Computed values

crystal & space group & functional & cell volume per atom [Å^3/atom] \\
\hline
Sr2AsO4Cl & Pbcm & r²SCAN & 17.7 \\